| formula | symmetry | case | functional | remark | result |
|---|---|---|---|---|---|
| gaseous BHCl | - | name: chlorohydridoboron | B2GP-PLYP-D3(BJ)//ωB97X-D3(BJ) | - | ionization energy (adiabatic) 7.53 eV |
| the reaction PH* → H* + P* on Si-terminated NiSi2(111) | - | - | rev-vdW-DF2 | - | stretched P-H bond length in the TS geometry (bond breaking) 1.73 Å; imaginary frequency of the transition state (magnitude, rigid slab) 648 cm-1; total net Bader charge of the adsorbed species in the TS geometry -0.69 e; ZPE correction to the forward barrier -0.09 eV |
| bare Cu(111) | - | surface Cu atom (bonded to 9 Cu, and to Mg of the adsorbate; level with the adsorbate-free surface's top heavy atom; one of 4 alike) beside intact adsorbed MgCp2, coverage 1.14 per nm² | RPBE ΔSCF on r2SCAN+rVV10 geometries | its lab check passed, but had no case like this; partly dissociated, with a bond stretched by over 18%; at best metastable, as a reacted form is lower | Cu 2p3/2 core-electron binding energy (CEBE) from E$_F$ on a scale anchored to one measured line 932.59 eV; Cu 2p3/2 binding energy shift relative to the substrate peak -0.22 eV |
| Ruddlesden-Popper phase Sr$_2$TiO$_4$ | - | (001) film at -3% biaxial strain, space group Cmce, the ideal Ruddlesden-Popper cell's axes a ≤ b | PBEsol on r2SCAN+rVV10 geometries | not checked against measurements | average oxygen Born charge along a -3.04 e; mean O BEC along b -3.04 e; mean Born effective charge Z*$_{cc}$ of O -2.54 e |
| zinc blende SiGe | - | substitutional Cu on the Si site (CuSi), an ordered alloy, charge -2, spin 1/2, about Cs symmetry, nucleus: Si with 4 Ge at 2.41 Å, 5.88 Å from the atom with the most spin, mean of 2 alike | HSE06 hybrid DFT | the isotropic part lacks core polarization | smallest-magnitude principal value of the ²⁹Si hyperfine tensor -23.6 MHz; ²⁹Si principal hyperfine coupling constant (intermediate in magnitude) -24.6 MHz; largest-magnitude principal value of the ²⁹Si hyperfine tensor -37.8 MHz |
| two-atom system of uncharged Zn and Pd in free space | - | lowest-energy state found, with respect to the isolated atoms | scalar-relativistic r2SCAN | not checked against measurements | interaction energy at a separation of 2.2 Å -1.404 eV |
| a 4-atom Rh cluster on TiN(111), with a full layer of O in the places of the next N, and H on one O in three | - | lowest form found, unreacted with the surface | RPBE | the same calculation in r2SCAN+rVV10 missed its lab check; rests on an intact structure that is metastable against reacting with the surface; an idealized termination | E$_b$/n relative to isolated adatoms (positive = attractive) 1.36 eV; detachment energy of one atom to an isolated adatom 1.95 eV; energy per atom relative to the bulk metal 2.52 eV; E$_{bind}$ per atom, free-atom reference (positive = stable) 2.46 eV; energy required to break up into separate 2- and 2-atom clusters on the surface 3.01 eV |
| an isolated pair of neutral Ga and W atoms | - | lowest electronic state found, classical scattering by the repulsive part of the potential, Ga striking W at rest, by laboratory energy | scalar-relativistic r2SCAN | not checked against measurements | S$_n$ at 138 eV 247 eV Å²; S$_n$ at 414 eV 474 eV Å²; S$_n$ at 1379 eV 901 eV Å²; S$_n$ at 4138 eV 1530 eV Å² |
| the reaction SiCl3I* → SiCl2I* + Cl* on Si-terminated IrSi(011) (axes b < a < c) | - | - | RPBE//rev-vdW-DF2 | not checked against measurements | ΔE$_{rxn}$ (species adsorbed separately) -1.49 eV |
| bond scission of adsorbed Ta(C$_2$H$_4$)Cl$_4$ that gives TaCl$_4$* and C$_2$H$_4$* on the Al-terminated (110) surface of Al$_3$Ta | - | - | r2SCAN+rVV10//rev-vdW-DF2 | this method puts whole depositions too far uphill; the program warned about an electronic state | ΔE$_{rxn}$ (species adsorbed separately) -0.29 eV |
| two-atom system of uncharged Cl and Cs in free space | - | lowest-energy state found, ratio of the interatomic potential to the unscreened nuclear repulsion | scalar-relativistic r2SCAN | not checked against measurements | φ(r = 2 Å) 0.000222; φ(r = 2.2 Å) -0.000291; φ(r = 2.4 Å) -0.000621 |
| clean (100) surface of silicon with p(2×2) ordering of buckled dimers | - | surface Si atom (bonded to 3 Si, and to Cl of the adsorbate; 0.6 Å below the adsorbate-free surface's top heavy atom) beside intact adsorbed SiMe2Cl2, at a coverage of 0.85/nm² | PBEsol ΔSCF on r2SCAN+rVV10 geometries | its lab check passed, but had no case like this; at best metastable, as a reacted form is lower | Si 2p3/2 XPS binding energy referred to the vacuum level of the surface before adsorption and calibrated to a single measured peak 105.04 eV; Si 2p3/2 binding energy shift relative to the substrate peak 0.70 eV |
| gas-phase dissociation Si(NH2)(OMe)3 → Si(NH2)(OMe)2 + OCH3 | - | - | PBE0-D3(BJ)//ωB97X-D3(BJ) | not checked against measurements | bond dissociation energy at 0 K 4.97 eV |
| amorphous Al2O3 with 7.2 OH per nm² | - | dicarbonyl(cyclopentadienyl)cobalt adsorbed, 1.11 nm² cell | transition-state theory on rev-vdW-DF2//r2SCAN+rVV10 | not checked against measurements; includes a surface proton's move; one patch of a glass that a learned potential made; the slab has a lower form | molecular desorption activation energy from the local Arrhenius slope at 250 °C 0.65 eV; lg(k$_{des}$/s⁻¹), molecular desorption, T = 150 °C 10.3; lg(k$_{des}$/s⁻¹), molecular desorption, T = 250 °C 11.8; lg(k$_{des}$/s⁻¹), molecular desorption, T = 350 °C 12.8 |
| gaseous GeHMe | - | name: hydrido(methyl)germanium | ωB97M-V without VV10//ωB97X-D3(BJ) | not checked against measurements | isotropic static electronic polarizability 7.50 Å^3 |
| bare m-ZrO$_2$(-111) surface | - | ordered monolayer of the thiol C12H10S (R-SH → RS* + H*, R = biphenyl-4-yl, H* on a surface anion), 2.25 × 10¹⁴ molecules/cm², 1 per cell | r2SCAN+rVV10 on rev-vdW-DF2 geometries | not checked against measurements | energy change per molecule on reaction of the gas with the uncoated surface (negative if energy is released) -2.50 eV |
| CNMe adsorbed on α-cristobalite SiO2(101) with 4.9 single silanols per nm² | - | molecular adsorption, coverage 0.61 nm⁻² | ωB97M-V//r2SCAN+rVV10 | the same calculation in r2SCAN+rVV10 missed its lab check | binding energy to the surface (negative if bound) -0.64 eV |
| cubic iridium | Fm-3m, cubic | impurity-diffusion jump of one palladium atom into a neighboring iridium vacancy, jump vector (0, 0.5, 0.5) in fractional coordinates, jump length 2.72 Å | r2SCAN meta-GGA | not checked against measurements | forward hop barrier 1.57 eV |
| gas-phase reaction Co(SiCl3)(CO)4 → Co(SiCl3)(CO)3 + CO | - | - | a collision-limit estimate on ωB97M(2)//PBE0-D3(BJ) | not checked against measurements; a ground state's spin is unsure | maximum possible log10 k∞ at 200 °C, k∞ in s⁻¹ -1.4; maximum possible log10 k∞ at 300 °C, k∞ in s⁻¹ 2.1; maximum possible log10 k∞ at 400 °C, k∞ in s⁻¹ 4.5 |
| gaseous ZnMe(CH2tBu) | - | name: methyl(neopentyl)zinc | binary-encounter-Bethe (BEB) theory on Hartree-Fock orbitals with an ωB97M-V threshold | not checked against measurements | electron-impact total ionization cross section (TICS) at 10 eV 0.194 Å²; electron-impact total ionization cross section (TICS) at 12 eV 0.603 Å²; electron-impact total ionization cross section (TICS) at 15 eV 2.27 Å²; electron-impact total ionization cross section (TICS) at 20 eV 6.48 Å²; electron-impact total ionization cross section (TICS) at 30 eV 12.7 Å²; electron-impact total ionization cross section (TICS) at 50 eV 18.0 Å² |
| freestanding (110)-oriented tetragonal HfO$_2$ (P42/nmc) thin film with a thickness of 6 cation layers | - | hkl for a 3.6 × 3.6 × 5.2 Å cell, ε$_{biax}$ = +3%, bare, symmetry enforced | HSE06 on r2SCAN+rVV10 geometries | not checked against measurements; keeps its phase only while its symmetry is held | surface energy σ (mean of both faces, relative to the equally strained crystal) 2.1 J/m²; total energy minus that of the strain-free bulk P21/c structure 818.5 meV per cation; magnitude of the vacuum potential step across the slab 0.00 eV |
| zinc-blende InP | F-43m | Ti on In's site, charge +1, no free-carrier scattering, 1e20 defects/cm³ | HSE06 (partly with r2SCAN force constants) + T-matrix and Boltzmann transport | the same calculation in r2SCAN missed its lab check on dopants that give free carriers | average phonon-defect scattering rate at 0.5 THz due to the mass difference only 0.015 ns⁻¹; average phonon-defect scattering rate at 1 THz due to the mass difference only 0.28 ns⁻¹; average phonon-defect scattering rate at 1.5 THz due to the mass difference only 1.9 ns⁻¹; average phonon-defect scattering rate at 2 THz due to the mass difference only 10 ns⁻¹; average phonon-defect scattering rate at 3 THz due to the mass difference only 61 ns⁻¹ |
| cubic tungsten | Im-3m, cubic | F interstitial migration, highest-energy TS for 3D migration, F neighbors: 5 W | r2SCAN meta-GGA | - | partial charge on fluorine from Bader analysis -0.85 e; volume of the F atom's Bader basin 7.1 Å^3 |
| additional rhodium atom in the amorphous InGaZnO$_4$ matrix | - | net charge +3, Fermi energy at midgap, cell average over ground-state sites | HSE06 on r2SCAN geometries | not checked against measurements; a learned potential made the glass | solution energy relative to a free Rh atom -5.87 eV |
| additional molybdenum atom in the amorphous InGaZnO$_4$ matrix | - | charge q = +5, average of all cells | HSE06 on r2SCAN geometries | not checked against measurements; a learned potential made the glass; charge or spin leaves the guest in some cells; an electronic state is unsure; a saddle is unconfirmed; a lower path may be missing | E$_m$ (10 Å, from lowest-energy site) 6.88 eV |
| CH$_3$N(C)CH$_3$* → CH$_3$N(C)CH$_2$* + H* on Ru(0001) | - | - | harmonic transition-state theory on optB88-vdW//rev-vdW-DF2 | the same calculation in rev-vdW-DF2 missed its lab check on barriers | decadic logarithm of the forward rate coefficient in s⁻¹ at 200 °C 3.9; decadic logarithm of the forward rate coefficient in s⁻¹ at 300 °C 5.4; decadic logarithm of the forward rate coefficient in s⁻¹ at 400 °C 6.4; log10 k$_b$ (s⁻¹ per site, unit coverages) at 300 °C 5.5 |
| brookite (TiO$_2$)_8 containing 3 substitutional Te at Ti positions | - | one quasirandom arrangement, vanishing stress tensor, sp. gr. P1 | r2SCAN+rVV10 | not checked against measurements; the brookite cell's phonons weren't tested | shortest lattice parameter 5.300 Å; intermediate lattice parameter 5.432 Å; largest unit cell length 10.496 Å; formula-unit volume 37.72 Å^3; maximum displacement from an ideal lattice site 1.15 Å |
| orthorhombic titanium disilicide | Fddd, orthorhombic | Rh dissolved, rich limits from the elemental reference phases or the onset of spontaneous vacancy formation, neglecting secondary compound phases | PBEsol on r2SCAN geometries | not checked against measurements | Ti-rich equilibrium activation enthalpy of interstitial diffusion, with its most stable site as the zero of energy 2.65 eV; Si-rich equilibrium activation enthalpy of interstitial diffusion, with its most stable site as the zero of energy 4.21 eV |
| ZnO (P63mc) with Sn on 6.25% of the Zn sites (2.6×10²¹ cm⁻³) | - | periodic array of neutral dopants, at the undoped r2SCAN lattice, no spin-orbit coupling | LAK on r2SCAN geometries | not checked against measurements | mean energy of the Sn p level in the conduction band (above the valence band edge) 4.86 eV; bottom of the Sn p level in the conduction band (above the valence band edge) 4.66 eV; top of the Sn p level in the conduction band (above the valence band edge) 5.15 eV; filling of the Sn p level in the conduction band 0.0 %; share on Sn of the Sn p level in the conduction band 36 % |
| β-Si$_3$N$_4$(0001) with 6.0 × 10¹⁴ cm⁻² OH and 6.0 × 10¹⁴ cm⁻² NH | - | reaction C4H12NOSi* + H* → C4H13NOSi at a full inhibitor layer of bis(dimethylamino)dimethylsilane (bound by SiMe2(NMe2)2 + H* → SiC4H12N* + C2H7N; 2.0 per nm²), in-plane cell area 1.50 nm² | transition-state theory on HSE06-D3(BJ)//r2SCAN+rVV10 | r2SCAN+rVV10 missed its lab check on layers' densities and losses; the adsorbed product is no minimum; the product isn't quite the equation's; the products lie above the transition state; the slab has a lower form | log10 of the net rate per site in s⁻¹ at 150 °C, for this reaction in the absence of competing ones -33.1; log10 of the net rate per site in s⁻¹ at 250 °C, for this reaction in the absence of competing ones -23.0; log10 of the net rate per site in s⁻¹ at 350 °C, for this reaction in the absence of competing ones -16.1; log10 of the net rate per site in s⁻¹ at 450 °C, for this reaction in the absence of competing ones -11.1 |
| aluminum nitride | P6$_3$mc, hexagonal | ordered alloy formed by replacing 1 out of every 4 Al atoms with Y, wurtzite, charge-neutral Al$_3$YN$_4$ supercell, space group P3m1, Y occupying entire (0001) planes, uniaxial tension along [0001], other stress components relaxed | DFT (PBEsol) | - | true stress at 15% elongation 30.6 GPa; true stress at 16.2% elongation 30.2 GPa; true stress at 17.5% elongation 27.1 GPa |
| orthorhombic hafnium digermanide | Cmcm, orthorhombic | DFT-r2SCAN optimised structure, c$_0$ < a$_0$ < b$_0$ | PBEsol + Boltzmann transport with a constant mean free path | the same calculation in r2SCAN missed its lab check; so anisotropic that a polycrystal's value can lie far from the mean | apparent Hall density at T = 295 K based on the magnitude of the average R$_H$ 0.354 ×10²² cm⁻³; Hall-effect mobility at 295 K per nm of carrier mean free path 8.16 cm2/V·s |